Simulation summary

Task: estimate the RPBE on r2SCAN geometries result for Pt impurity in zirconium carbide (ZrC) in Fm-3m (chemical-potential range limited by precipitation of the pure elements or by vacancies forming spontaneously, without other compounds as competing phases) (remark: the same calculation in r2SCAN missed its lab check).
Answer: equilibrium activation energy for diffusion by the C vacancy mechanism, relative to its most stable site (Zr-rich limit) 2.92 eV and equilibrium activation energy for diffusion by the C vacancy mechanism, relative to its most stable site (C-rich limit) 3.99 eV

Task: estimate the PBEsol on r2SCAN geometries result for Ag impurity in hafnium carbide (HfC) in Fm-3m (chemical-potential range limited by precipitation of the pure elements or by vacancies forming spontaneously, without other compounds as competing phases) (remark: the same calculation in r2SCAN missed its lab check).
Answer: equilibrium activation energy for diffusion by the C vacancy mechanism, relative to its most stable site (Hf-rich limit) 3.52 eV and equilibrium activation energy for diffusion by the C vacancy mechanism, relative to its most stable site (C-rich limit) 4.73 eV